{"compound": "W (110), bare", "system": "reaction [C3H7O]* + HfCl4 → Cl* + [C3H7O]HfCl3 at a full inhibitor layer of isopropanol (bound by iPrOH → C3H7O* + ½ H2; 4.0 per nm²), in-plane cell area 1.48 nm²", "method": "r2SCAN+rVV10", "remark": "an unconfirmed saddle", "Bader charge of the reacting W atom at the transition state [e]": -0.04, "Bader charge of the reacting O atom at the transition state [e]": -1.17, "Bader charge of the reacting Hf atom at the transition state [e]": 2.37, "Bader charge of the reacting Cl atom at the transition state [e]": -0.69}